DFT results

At the ωB97M-V//ωB97X-D3(BJ) level, gaseous SeOCl⁺ (cation of: chlorooxoselenium) shows a ground-state spin multiplicity of 1.
At the HSE06+rVV10 on r2SCAN+rVV10 geometries level, one Fe atom on substrate-free monolayer 1H-MoSe2 with an isolated O_Se point defect in the top Se sublayer (remark: the same calculation in r2SCAN+rVV10 missed its lab check) shows a binding energy (at its deepest site, against the free atom, positive if bound) of 1.37 eV, an energy relative to the free atom (at the transition state for passing through) of 0.21 eV, an energy relative to an adatom on the pristine sheet (at its deepest site) of -0.64 eV and an energy relative to an adatom on the pristine sheet (at the transition state for passing through) of 0.94 eV.
At the r²SCAN level, an O atom (bonded to 1 In and 2 Ga; 2.78 Å from the defect) at an O vacancy holding one H (charge +1; as H on metal; the missing O was bonded to 3 In; nearest metals In at 2.0 Å, In at 2.1 Å, In at 2.5 Å, Ga at 3.2 Å and In at 3.5 Å) in amorphous In-Ga-O with In:Ga = 1:1 (remark: not checked against measurements; a learned potential made the glass; without the cell's charged background, about 0.2 eV higher per unit of positive charge; with the core hole its sign may differ) shows an initial-state O 1s binding-energy shift (relative to its element's mean in the defect-free film) of 0.67 eV and an initial-state O 1s binding-energy shift (relative to the same atom without the defect) of 0.33 eV.
According to PBE0-D3(BJ) on r2SCAN+rVV10 geometries, the reaction Si-O + H2O → Si-OH + H-O of one molecule with one Si-O bond in ordinary-density a-SiO2 constructed with a bond-switching algorithm (one bond chosen as representative, 1.61 Å long, coordination 4 O at the attacked Si and 2 Si at the leaving O, angle at that O 166°) (remark: the same calculation in r2SCAN+rVV10 missed its lab check on reaction energies; the glass is a bond-switching model; other bonds change too; the attacked bond doesn't fully break) has a reaction energy (from the free gas and the empty glass, negative if favourable) of 0.48 eV.
According to ωB97M-V//ωB97X-D3(BJ), dissociative electron attachment to gas-phase InCl3(py) yielding Cl⁻ and InCl2(py) (py: pyridine) (remark: not checked against measurements) has a thermochemical threshold energy at 0 K of 0.47 eV.
At the PW6B95-D3(BJ)//ωB97X-D3(BJ) level, the product complex of the gas-phase ligand exchange Co(acac)2 + AlH3 → CoH(acac) + AlH2(acac) (quartet; acac: acetylacetonate) (remark: not checked against measurements) shows an enthalpy at 298 K relative to the separated reactants of -157.1 kJ/mol.
According to ωB97X-D3(BJ), gaseous RuMeF3 (name: trifluoro(methyl)ruthenium) (remark: a ground state's spin is unsure) has a largest F-Ru-F angle of 161 degrees.
At the r²SCAN level, SiGe:In (F-43m, N_In = 3.7×10²⁰ cm⁻³, 1.56% of Si sites) (ordered alloy, periodic dopants in charge state q = 0, undoped lattice parameters from r2SCAN, w/o SOC) (remark: not checked against measurements) shows a shift on doping of the lowest level into which the valence band edge splits of -0.463 eV, a spectral weight of the lowest level into which the valence band edge splits of 12 %, a shift on doping of the second-lowest level into which the valence band edge splits of 0.111 eV and a spectral weight of the second-lowest level into which the valence band edge splits of 87 %.
At the CCSD(T)//ωB97X-D3(BJ) level, the gas-phase dissociative electron attachment e⁻ + WO2(OMe) → WO2⁻ + OCH3 (remark: not checked against measurements; spin-contaminated) shows a thermochemical threshold energy at 0 K of 2.78 eV.
According to PBEsol + non-self-consistent spin-orbit coupling on rescaled r2SCAN geometries, a free-standing 0.95 nm thick (111) film of Ag [Fm-3m] (4 atomic layers) has a density of states at the Fermi level of 0.299 states/(eV atom).
At the rev-vdW-DF2 level, the reaction Ni(dmap)2* + H* → Ni(dmap)* + Hdmap* on Ni-terminated δ-Ni2Si(100) (axes b < a < c) (Hdmap: 1-dimethylamino-2-propanol, dmap: 1-dimethylamino-2-propoxide) (remark: this method puts whole depositions too far uphill) shows a reaction energy (each species adsorbed separately) of -1.42 eV.
According to PBEsol on HSE06 geometries, O on N's site next to a vacancy of N in Si2N2O [Cmc21] (charge -1, spin 1/2, about C1 symmetry, nucleus: Si with 1 O at 1.63 Å and 3 N at 1.71 to 1.73 Å, 5.26 Å from the atom with the most spin) (remark: the isotropic part lacks core polarization) has an isotropic ²⁹Si hyperfine coupling a of -33.0 MHz and an axial ²⁹Si hyperfine coupling b (A∥ = a + 2b) of -2.12 MHz.
At the scalar-relativistic PBE0 level, an isolated pair of neutral Ne and Mn atoms (lowest electronic state found, relative to the separate atoms) (remark: not checked against measurements) shows an interaction energy (2.6 Å apart) of 0.213 eV, an interaction energy (2.8 Å apart) of 0.125 eV, an interaction energy (3 Å apart) of 0.069 eV and an interaction energy (3.25 Å apart) of 0.030 eV.
At the transition-state theory on r2SCAN+rVV10 level, one CO molecule in amorphous SiOCN with 11% H (modelled as Si40O40N18C10H14) (at one cell's bottleneck, in a ring of 11 Si, 1 C, 3 N and 7 O atoms, centred 2.24 Å from the nearest atom of the undisturbed glass, closest contact C to H 2.34 Å) (remark: not checked against measurements; the glass is a bond-switching model; for the intact gas, which may also react with the glass; uncertain by an order of magnitude or more; a real film may be far more permeable) shows a log10 of the permeability in mol/(m s Pa) (that cell's, dilute gas, 25 °C) of -17.7, a log10 of the permeability in mol/(m s Pa) (that cell's, dilute gas, 200 °C) of -16.8 and a log10 of the permeability in mol/(m s Pa) (that cell's, dilute gas, 400 °C) of -16.2.
According to r2SCAN+rVV10, pentakis(dimethylamido)tantalum adsorbed on bare Ru(0001) (1.01 nm² cell) has a molecular adsorption energy (negative if bound) of -2.40 eV.
According to HSE06 + Boltzmann transport with a constant mean free path, cubic MgAg2In [Fm-3m] (after r2SCAN structural relaxation) (remark: not checked against measurements; the lattice has imaginary phonons at 295 K in one or more functionals) has a transverse orbital magnetoresistance Δρ/ρ (averaged over three axes, with field times mean free path at 100 T nm) of 1.1 %, a transverse orbital magnetoresistance Δρ/ρ (averaged over three axes, with field times mean free path at 1000 T nm) of 26 %, a longitudinal orbital magnetoresistance Δρ/ρ (averaged over three axes, with field times mean free path at 100 T nm) of 0.55 % and a longitudinal orbital magnetoresistance Δρ/ρ (averaged over three axes, with field times mean free path at 1000 T nm) of 17 %.
At the BEEF-vdW on rescaled rev-vdW-DF2 geometries level, N in place of one Al atom 5.4 Å below the Al-terminated Al3Ti(110) surface (N relaxes off the site) (remark: the same calculation in rev-vdW-DF2 missed its lab check on pure metals) shows a substitution energy (N taken from gaseous NH3 minus 3/2 H2, Al returned to solid Al) of 1.73 eV.
At the HSE06 level, freestanding 1T-ZrSe2 monolayer with one H adatom (remark: a charge is only barely stable) shows a most stable charge with Fermi level in mid gap of 1 e, a highest stable charge of 1 e and a lowest stable charge of -1 e.
At the ωB97M-V//ωB97X-D3(BJ) level, dissociative ionization of gaseous CFBr into CBr + F⁺ + 2 e⁻ by electron impact shows a thermochemical threshold energy at 0 K of 22.50 eV.
According to rev-vdW-DF2, Mo on S's site in free-standing monolayer 2H-MoS2 (remark: such values missed their lab check) has a transition level above valence band (+1/0) of 0.45 eV, a transition level below conduction band (+1/0) of 1.28 eV, a transition level relative to the vacuum level (+1/0) of -5.71 eV, a transition level above valence band (0/-1) of 1.52 eV, a transition level below conduction band (0/-1) of 0.21 eV and a transition level relative to the vacuum level (0/-1) of -4.64 eV.
At the r²SCAN level, an O atom (bonded to 2 In, 1 Ga and 1 Zn at 1.91 to 2.25 Å) in non-crystalline InGaZnO4 (non-defective cell, melt-quench realization 2) (remark: such values missed their lab check; a learned potential made the glass) shows a quadrupole coupling C_Q of ¹⁷O of -2.51 MHz and a field-gradient asymmetry η of 0.69.
At the GGA-PBEsol level, anatase TiO2 with 1 Si for Ti in 8 formula units ((101) film at -2% biaxial strain, space group Cm) (remark: not checked against measurements) shows a calculated band gap of 1.9 eV.
At the r2SCAN+rVV10//rev-vdW-DF2 level, NiI2 adsorbed on the Ni/Si-terminated NiSi(111) surface (remark: the same calculation in rev-vdW-DF2 missed its lab check on binding energies; some starts fell apart, so it may be short-lived) shows a harmonic free energy of adsorption at 10 Pa (200 °C) of -2.79 eV, a harmonic free energy of adsorption at 10 Pa (300 °C) of -2.52 eV and a harmonic free energy of adsorption at 10 Pa (400 °C) of -2.25 eV.
According to scalar-relativistic CCSD(T), an isolated pair of neutral Be and Lu atoms (lowest electronic state found, head-on collision, by centre-of-mass energy) (remark: not checked against measurements) has a distance of closest approach (at 1 eV) of 2.020 Å, a distance of closest approach (at 30 eV) of 1.064 Å, a distance of closest approach (at 100 eV) of 0.794 Å, a distance of closest approach (at 300 eV) of 0.572 Å, a distance of closest approach (at 1000 eV) of 0.3811 Å and a distance of closest approach (at 3000 eV) of 0.2441 Å.
According to scalar-relativistic MP2, a two-atom system of uncharged Ni and Cs in free space (lowest-energy electronic solution found, vs. two non-interacting atoms) (remark: not checked against measurements; far from CCSD(T), as second order isn't enough) has an interaction energy (1.5 Å apart) of 12.36 eV, an interaction energy (1.6 Å apart) of 6.336 eV and an interaction energy (1.8 Å apart) of 0.156 eV.
At the r²SCAN level, silicon-site aluminum complexed with antisite silicon on the nitrogen sublattice in β-Si3N4 [P63/m] (charge +2, C1 symmetry, atom: the defect's Al, with 4 N as neighbours) shows an on-site force constant (stiffest axis, with all other atoms held) of 31.9 eV/Å², an on-site force constant (middle axis, with all other atoms held) of 23.6 eV/Å² and an on-site force constant (softest axis, with all other atoms held) of 12.7 eV/Å².
According to RPBE, cubic Pd3In [Pm-3m] (remark: not checked against measurements) has a ballistic conductance per area (across the (001) plane) of 0.707 ×10¹⁵ S/m², a ballistic conductance per area (across the (110) plane) of 0.728 ×10¹⁵ S/m², a ballistic conductance per area (across the (111) plane) of 0.730 ×10¹⁵ S/m² and a ballistic conductance per area (mean over all planes) of 0.721 ×10¹⁵ S/m².
According to HSE06 on r2SCAN geometries, an O atom (neighbours Ga at 1.83 Å (which has 4 O), Ga at 1.92 Å (3 O), Ga at 1.94 Å (4 O); 2.78 Å from the defect) at an O vacancy holding one H (charge 0; as H on metal; the missing O was bonded to 3 Ga; nearest metals Ga at 1.8 Å, Ga at 1.9 Å, Ga at 2.1 Å, Ga at 3.1 Å and Ga at 3.3 Å) in non-crystalline Ga2O3 (remark: not checked against measurements; a learned potential made the glass; this form is never the stable one in HSE06) has an isotropic ¹⁷O hyperfine coupling of -39.1 MHz, a principal ¹⁷O hyperfine value (smallest in size) of -32.0 MHz, a principal ¹⁷O hyperfine value (middle in size) of -32.2 MHz and a principal ¹⁷O hyperfine value (largest in size) of -53.1 MHz.
At the rev-vdW-DF2//r2SCAN+rVV10 level, atomic O adsorbed on hydroxylated bixbyite In2O3(111), with 3.4 bridging OH per nm² (coverage of 0.56 nm⁻²) (remark: not checked against measurements; a bond of the surface opens) shows an adsorption energy (negative if bound) of -2.45 eV and an adsorption energy (against half a free O2 molecule) of 0.63 eV.
According to HSE06, a substitutional germanium dopant complexed with a silicon interstitial in Si-I (charge -1, spin 1/2, about Cs symmetry, nucleus: Si with 4 Si at 2.36 to 2.37 Å, 2.94 Å from the atom with the most spin, mean of 2 alike) (remark: probably depends on the cell's size; sensitive to the k-mesh) has a net spin on the atom (in its Voronoi cell) of 0.030 electrons, a net s spin on the atom (in its PAW sphere) of 0.010 electrons, a net p spin on the atom (in its PAW sphere) of 0.006 electrons and a net d spin on the atom (in its PAW sphere) of 0.001 electrons.
At the transition-state theory on r2SCAN+rVV10 (no better than guessing on published processes) level, the initial uptake of HfCl4 after the inhibitor acetic acid (100 Pa; a full layer wherever it stays) on bare Cu(111) versus β-Si3N4(0001) with 6.0 OH and 6.0 NH per nm² (under 10 Pa of precursor) (remark: this method missed its lab check on sticking probabilities; first steps on ideal surfaces, not a film's selectivity; the slab has a lower form; this approach missed its lab check on selectivity; uptake on Cu(111) is rough; uptake on hydroxylated Si3N4 may be too low) shows a log10 of the uptake rate on Cu(111) over that on hydroxylated Si3N4 (350 °C) of 6.2.
According to HSE06 on r2SCAN geometries, an O atom (bonded to 2 In and 1 Ga; 3.18 Å from the defect) at an O vacancy holding one H (charge -1; as H on metal; the missing O was bonded to 1 In, 1 Ga and 1 Zn; nearest metals In at 1.7 Å, In at 2.0 Å, In at 2.3 Å, Zn at 2.3 Å and Zn at 3.7 Å) in amorphous In-Ga-Zn oxide (In:Ga:Zn = 5:1:6) (remark: such values missed their lab check; a learned potential made the glass; the structure isn't a minimum in HSE06; metals trap two of the electrons, and in HSE06 such forms are almost never as stable as charge +1) has a quadrupole coupling C_Q of ¹⁷O of 3.98 MHz.